Simulation summary

According to HSE06-D3(BJ)//r2SCAN+rVV10, the etch step (*N)2HfF2 + HF(g) + H2O(g) → (*N)HfF3 + *NH + H2O(g) (HF breaking the Hf-N back bond, with H2O as the proton's relay; once the site has reacted with 1 HF; Hf in place of the reacting Si atom; the site also has a dative bond to *NH; the site also has a dative bond to *NH2) on NH2/NH-terminated β-Si3N4(0001) (6.0 NH2/nm², 6.0 NH/nm²) (1.50 nm² surface cell) (remark: not checked against measurements; a proton is already shared or passed in the adsorbed state) has an E_coads (both molecules before reaction, negative when bound) of -1.39 eV.

At the rev-vdW-DF2 level, the SnSSe-on-ZrS2 bilayer, with the SnSSe layer ordered S-Sn-Se upward, going from AbC AcB to AbC BaC stacking by sliding (stacking order: bottom → top, anions: uppercase, in-plane lattices: strained to match) (remark: not checked against measurements) shows a unit-cell parameter of 3.706 Å, a change in electrostatic potential difference across the slab (vacuum above minus vacuum below) of -68.4 mV and a 2D ferroelectric polarization (half the magnitude of the out-of-plane dipole change per area on switching) of 0.303 pC/m.

At the binary-encounter-Bethe (BEB) theory on G0W0 levels//ωB97X-D3(BJ) level, gaseous SnF (name: tin monofluoride) (remark: not checked against measurements) shows an E(σ_max) for electron-impact ionization of 66 eV.

At the HSE06 on r2SCAN geometries level, a Zn atom (bonded to 5 O; 3.46 Å from the defect) at interstitial H (charge -1; as H on metal; nearest metals In at 1.8 Å, Zn at 2.2 Å, Zn at 2.5 Å, In at 2.7 Å and In at 3.0 Å) in a-In-Zn-O (cation ratio In:Zn = 2:1) (remark: such values missed their lab check; a learned potential made the glass; usually not the lowest form at this charge; includes a lasting rearrangement of the glass) shows a nuclear quadrupole coupling constant C_Q of ⁶⁷Zn of 13.4 MHz.

At the r2SCAN+rVV10 on rev-vdW-DF2 geometries level, an ordered monolayer of the alcohol C12H26O (R-OH → RO* + H*, R = dodecyl, H* on a surface anion) on bare α-Al2O3(1-102) slab (4.11 molecules per square nanometre, with 1 in the computational cell) (remark: this kind of calculation missed its lab check; such changes were mostly too negative) shows a ΔWF upon coating (vacuum-level offset, band bending not included) of -0.46 eV.

According to PBEsol, the band of the Si-O stretch of OH bonded to Si (mixed with the motion of the slab's own bonds; 4 modes per cell) at the reacting site before the step O-H* + SiMe3(OMe) → O-SiMe2(OMe)* + CH4 on amorphous SiO2 slab bearing 4.1 OH per square nanometer of surface (cell area 1.5 nm²) (remark: not checked against measurements; one small patch, and a learned potential made the glass) has an out-of-plane IR intensity per cell of 200 km/mol.

According to transition-state theory with Eckart tunneling on CCSD(T)//ωB97X-D3(BJ), SiCl(CH3)(NH2)2 + NH3 → SiCl(NH2)3 + CH4 (gas-phase protonolysis) (remark: the same calculation in ωB97M-V missed its lab check on rates) has a log10 k at 100 °C (high-pressure limit, k in cm³ molecule⁻¹ s⁻¹) of -37.4, a log10 k at 200 °C (high-pressure limit, k in cm³ molecule⁻¹ s⁻¹) of -32.8, a log10 k at 300 °C (high-pressure limit, k in cm³ molecule⁻¹ s⁻¹) of -29.7 and a log10 k at 400 °C (high-pressure limit, k in cm³ molecule⁻¹ s⁻¹) of -27.4.

According to HSE06, the point defect B_Te in ZnTe (remark: a charge may not be stable) has a q_max (stable charge states) of 1 e.

According to r2SCAN, Bi at the Σ11 (332)[1-10] symmetric tilt grain boundary in bcc Mo (one solute atom per 0.93 nm²) (remark: this method missed its lab check) has an E_seg at the most favorable segregation site, relative to a substitutional site in bulk Mo (negative if bound) of -1.41 eV.

At the RPBE//r2SCAN+rVV10 level, the reaction Al(THF)2* + 3 F* → AlF3(THF)2(g) at the added Al atom (originally bonded to 5 F) on α-AlF3(01-12) with a single AlF3 ad-unit (1.92 nm² surface cell) (remark: not checked against measurements; a state may be metastable) shows an energy required for desorption of the etch product of 1.50 eV.

At the RPBE ΔSCF on r2SCAN+rVV10 geometries level, a surface Ti atom (bonded to 5 N, and to F of the adsorbate; 0.1 Å above the adsorbate-free surface's top heavy atom) beside reacted CF (split into C (on N and Ti) and F (on Ti)) on bare TiN(100) (coverage 0.86 per nm²) (remark: its lab check passed, but had no case like this; its calibration, in a metal, may not carry over; other products may be lower) shows a Ti 2p3/2 BE (vs. EF, one-point calibration to experiment) of 455.54 eV.

At the transition-state theory on rev-vdW-DF2 with r2SCAN+rVV10's prefactor level, an In monomer on the bare WC(0001) surface with W termination (remark: the same calculation in r2SCAN+rVV10 missed its lab check on barriers; only a scale, as the barrier is under 3 kT) shows a single-path hopping rate in the most favourable direction at 25 °C of 2.8e+11 s⁻¹, a single-path hopping rate in the most favourable direction at 100 °C of 4.2e+11 s⁻¹, a single-path hopping rate in the most favourable direction at 250 °C of 6.6e+11 s⁻¹ and a single-path hopping rate in the most favourable direction at 400 °C of 8.5e+11 s⁻¹.